Calculated properties

Calculations on La replacing Mo in A15 Mo3Ir (sublattice concentration 1/24) with HSE06 (remark: doubtful: it includes the strain energy of another functional's geometry) yield a substitution energy E_sub of 3.02 eV.

Calculations on In replacing Zn (9-fold site) in LaRh2Zn5 (space group Immm, #71) (sublattice concentration 1/20) with WC (remark: doubtful: it includes the strain energy of another functional's geometry) yield a substitution energy E_sub of 0.01 eV.

With r²SCAN+SOC, we obtain for Mo replacing Ta in TaFeAs (space group Pnma, #62) (sublattice concentration 1/8) (remark: doubtful: it includes the strain energy of another functional's geometry) a substitution energy E_sub of 0.89 eV.

With PBEsol, we obtain for P replacing Sb in ordered AlAs0.75Sb0.25 (space group Amm2, #38) (sublattice concentration 1/4) a substitution energy E_sub of -1.01 eV.

Calculations on Hf replacing Gd in MgGdAg (space group P31m, #157) (sublattice concentration 1/9) with HSE06 (remark: not the ground state; doubtful: it includes the strain energy of another functional's geometry) yield a substitution energy E_sub of 1.30 eV.

Calculations on Ca replacing Li (site 1 of 2) in hexagonal LiO (sublattice concentration 1/36) with r2SCAN yield a substitution energy E_sub of 0.48 eV.

Calculations on Fe replacing Ir in Sr2IrCoSi2 (space group P-4m2, #115) (sublattice concentration 1/4) with LDA (remark: doubtful: it includes the strain energy of another functional's geometry) yield a substitution energy E_sub of 0.99 eV.

Calculations on Au replacing Ta in AlB2-type TaB2 (sublattice concentration 1/24) with PET-MAD-S 1.6 (machine-learned potential) (remark: doubtful) yield a substitution energy E_sub of 4.77 eV.

With LAK, we obtain for Mn replacing Si in Ta2Si (space group I4/mcm, #140) (sublattice concentration 1/8) (remark: doubtful: it includes the strain energy of another functional's geometry) a substitution energy E_sub of 1.86 eV.

With GAM, we obtain for Lu substituting for Ta in θ-TaN (space group P-6m2) (1 in 18) a substitution energy E_sub of 1.40 eV.

With HSE06, we obtain for S replacing N (site 2 of 3) in SrZnC2N4 (space group P21/m, #11) (sublattice concentration 1/16) a substitution energy E_sub of 2.16 eV.

With PBEsol, we obtain for Os substituting for Fe in FePd5Sb (space group P4/mmm) (1 in 4) a substitution energy E_sub of 1.98 eV.

Calculations on W replacing Ir in A15 V3Ir (space group Pm-3n, #223) (sublattice concentration 1/8) with r2SCAN yield a substitution energy E_sub of 2.06 eV.

With r²SCAN+rVV10, we obtain for Se substituting for Hg in HgTe (space group F-43m) (1 in 16) a substitution energy E_sub of 1.41 eV.

Calculations on vanadium replacing Ge in GeS2 (space group I-42d, #122) (sublattice concentration 1/16) with PBEsol yield a substitution energy E_sub of -0.65 eV.

Calculations on Ge replacing Si in Cu2ZnSiSe2Te2 (space group C2, #5) (sublattice concentration 1/4) with r²SCAN+SOC (remark: doubtful: it includes the strain energy of another functional's geometry) yield a substitution energy E_sub of 0.20 eV.

With r2SCAN, we obtain for Ag substituting for Rh in RhSn2 (space group I4/mcm) (1 in 8) (remark: doubtful) a substitution energy E_sub of 1.64 eV.

With MS1, we obtain for Ga replacing Be in Sr3BeN2O (space group P4/mmm, #123) (sublattice concentration 1/4) a substitution energy E_sub of 2.28 eV.

Calculations on Pt replacing Cu in La2CoCuC (space group P4/mmm, #123) (sublattice concentration 1/6) with PET-MAD-S 1.6 (machine-learned potential) yield a substitution energy E_sub of -2.02 eV.

Calculations on N replacing C (site 2 of 2) in W4C3 (space group I4/mmm, #139) (sublattice concentration 1/15) with SG4 (remark: doubtful: it includes the strain energy of another functional's geometry) yield a substitution energy E_sub of -0.22 eV.

Calculations on Cl replacing Br (next to 2 Mg and 1 Ni) in Mg2NiBr6 (space group C2/m, #12) (sublattice concentration 1/18) with r²SCAN+rVV10 yield a substitution energy E_sub of -0.41 eV.

With r2SCAN, we obtain for Sn replacing In (6-fold site) in In3S4 (space group I41/amd, #141) (sublattice concentration 1/12) a substitution energy E_sub of 0.44 eV.

Calculations on Ga replacing Zn in Zr5ZnSn3 (space group P63/mcm, #193) (sublattice concentration 1/4) with PBEsol yield a substitution energy E_sub of -0.84 eV.

Calculations on Os replacing Co in Ca2CoNiN2 (space group Pmmm, #47) (sublattice concentration 1/4) with r2SCAN (remark: doubtful: the cells may be in different spin or electronic states, so their differences needn't come from the stated change) yield a substitution energy E_sub of -0.03 eV.

Calculations on Al replacing Si (next to 1 Si and 3 Sn) in ordered Sn0.6Si0.4 (space group Cm, #8) (sublattice concentration 1/12) with HSE06 yield a substitution energy E_sub of 0.14 eV.

Calculations on Y replacing Sc (9-fold site) in Sc4N2Te3 (space group Pnma, #62) (sublattice concentration 1/16) with PET-OMat-S (machine-learned potential) yield a substitution energy E_sub of -0.13 eV.

With PBEsol, we obtain for Lu replacing In in InNbO4 (space group C2/m, #12) (sublattice concentration 1/6) a substitution energy E_sub of -5.06 eV.

With r²SCAN+D3(BJ)-ATM, we obtain for La substituting for Y in YRhZn4 (space group F-43m) (1 in 4) a substitution energy E_sub of 0.91 eV.

With PET-OMat-S (machine-learned potential), we obtain for Zn replacing Cu in Sr3Cu2Ga7 (space group C2/m, #12) (sublattice concentration 1/6) a substitution energy E_sub of 0.04 eV.

With MACE-MPA-0 (machine-learned potential), we obtain for P substituting for C (site 2 of 4) in Si3C2Sn (space group P3m1) (1 in 12) a substitution energy E_sub of -1.14 eV.

With r²SCAN+SOC, we obtain for Zr replacing vanadium (site 2 of 2) in V4InC2Sb (space group P-6m2, #187) (sublattice concentration 1/16) (remark: doubtful: it includes the strain energy of another functional's geometry) a substitution energy E_sub of -0.47 eV.

Calculations on Pd substituting for Pt in PtZn3 (space group Pmmn) (1 in 8) with PET-OMat-S (machine-learned potential) yield a substitution energy E_sub of 0.18 eV.